the gas-phase ligand exchange Cu(P(CH3)3)(acac) + SiH2Cl2 → Cu(P(CH3)3)Cl + SiH2ClOC(CH3)(CHC(CH3)(O)), acac: acetylacetonate by transition-state theory with Eckart tunneling on PW6B95-D3(BJ)//ωB97X-D3(BJ) (remark: not checked against measurements; overstated, as the saddle lies below the reactants) => log10 of the rate constant in cm³ molecule⁻¹ s⁻¹ (100 °C, high-pressure limit) -16.7, log10 of the rate constant in cm³ molecule⁻¹ s⁻¹ (200 °C, high-pressure limit) -16.7, log10 of the rate constant in cm³ molecule⁻¹ s⁻¹ (300 °C, high-pressure limit) -16.6, log10 of the rate constant in cm³ molecule⁻¹ s⁻¹ (400 °C, high-pressure limit) -16.6
gas-phase abstraction Ti(N(CH3)2)2Cl2 + H → Ti(CH3NCH2)(N(CH3)2)Cl2 + H2 by transition-state theory with Eckart tunneling on PW6B95-D3(BJ)//ωB97X-D3(BJ) (remark: not checked against measurements) => log10 of the rate constant in cm³ molecule⁻¹ s⁻¹ (100 °C, high-pressure limit) -11.9, log10 of the rate constant in cm³ molecule⁻¹ s⁻¹ (200 °C, high-pressure limit) -11.7, log10 of the rate constant in cm³ molecule⁻¹ s⁻¹ (300 °C, high-pressure limit) -11.6, log10 of the rate constant in cm³ molecule⁻¹ s⁻¹ (400 °C, high-pressure limit) -11.4
exchange reaction ReF6(g) + AlH3(g) → ReHF5(g) + AlH2F(g) by transition-state theory with Eckart tunneling on CCSD(T)//ωB97X-D3(BJ) (remark: not checked against measurements; overstated, as the saddle lies below the reactants; strong spin-orbit coupling is left out; its basis overbinds saddles with such heavy atoms, so the barrier is probably too low) => log10 of the rate constant in cm³ molecule⁻¹ s⁻¹ (100 °C, high-pressure limit) -13.3, log10 of the rate constant in cm³ molecule⁻¹ s⁻¹ (200 °C, high-pressure limit) -13.3, log10 of the rate constant in cm³ molecule⁻¹ s⁻¹ (300 °C, high-pressure limit) -13.3, log10 of the rate constant in cm³ molecule⁻¹ s⁻¹ (400 °C, high-pressure limit) -13.3
the gas-phase protolysis TiCpCl2F + HF → TiCpClF2 + HCl by transition-state theory with Eckart tunneling on PBE0-D3(BJ)//ωB97X-D3(BJ) (remark: the same calculation in ωB97M-V missed its lab check on rates) => log10 of the rate constant in cm³ molecule⁻¹ s⁻¹ (100 °C, high-pressure limit) -17.5, log10 of the rate constant in cm³ molecule⁻¹ s⁻¹ (200 °C, high-pressure limit) -16.7, log10 of the rate constant in cm³ molecule⁻¹ s⁻¹ (300 °C, high-pressure limit) -16.1, log10 of the rate constant in cm³ molecule⁻¹ s⁻¹ (400 °C, high-pressure limit) -15.7
gas-phase formation of SiH(CH3)2(SCH3) and CH4 from SiH(CH3)3 and CH3SH by protonolysis by transition-state theory with Eckart tunneling on ωB97M-V//ωB97X-D3(BJ) (remark: this method missed its lab check on rates) => log10 of the rate constant in cm³ molecule⁻¹ s⁻¹ (100 °C, high-pressure limit) -44.8, log10 of the rate constant in cm³ molecule⁻¹ s⁻¹ (200 °C, high-pressure limit) -38.4, log10 of the rate constant in cm³ molecule⁻¹ s⁻¹ (300 °C, high-pressure limit) -34.2, log10 of the rate constant in cm³ molecule⁻¹ s⁻¹ (400 °C, high-pressure limit) -31.2
the gas-phase reaction HfCp2Cl2 + Si(NH2)4 → Hf(NH2)Cp2Cl + SiCl(NH2)3, second reactant: a molecular model of an amino group; surface modeled: silicon nitride by transition-state theory with Eckart tunneling on r2SCAN-D4//ωB97X-D3(BJ) (remark: not checked against measurements; part of the path wasn't followed, so the barrier may be higher) => log10 of the rate constant in cm³ molecule⁻¹ s⁻¹ (100 °C, high-pressure limit) -28.2, log10 of the rate constant in cm³ molecule⁻¹ s⁻¹ (200 °C, high-pressure limit) -25.5, log10 of the rate constant in cm³ molecule⁻¹ s⁻¹ (300 °C, high-pressure limit) -23.7, log10 of the rate constant in cm³ molecule⁻¹ s⁻¹ (400 °C, high-pressure limit) -22.5
gas-phase abstraction step [Ru(cymene)(chd)] + OH → [Ru(cyclo[C(CH(CH2)(CH3))CHCHC(CH3)CHCH])(chd)] + H2O, chd: 1,3-cyclohexadiene, cymene: p-cymene by transition-state theory with Eckart tunneling on PW6B95-D3(BJ)//ωB97X-D3(BJ) (remark: not checked against measurements) => log10 of the rate constant in cm³ molecule⁻¹ s⁻¹ (100 °C, high-pressure limit) -11.9, log10 of the rate constant in cm³ molecule⁻¹ s⁻¹ (200 °C, high-pressure limit) -12.1, log10 of the rate constant in cm³ molecule⁻¹ s⁻¹ (300 °C, high-pressure limit) -12.3, log10 of the rate constant in cm³ molecule⁻¹ s⁻¹ (400 °C, high-pressure limit) -12.3
the gas-phase abstraction Cu(Me-amd) + H → Cu(CH3NC(CH3)NCH2) + H2, Me-amd: N,N'-dimethylacetamidinate by transition-state theory with Eckart tunneling on PW6B95-D3(BJ)//ωB97X-D3(BJ) (remark: not checked against measurements; in ωB97M-V at 300 °C it's limited by collisions, so only an upper bound; overstated, as the saddle lies below the reactants) => log10 of the rate constant in cm³ molecule⁻¹ s⁻¹ (100 °C, high-pressure limit) -8.7, log10 of the rate constant in cm³ molecule⁻¹ s⁻¹ (200 °C, high-pressure limit) -8.6, log10 of the rate constant in cm³ molecule⁻¹ s⁻¹ (300 °C, high-pressure limit) -8.6, log10 of the rate constant in cm³ molecule⁻¹ s⁻¹ (400 °C, high-pressure limit) -8.5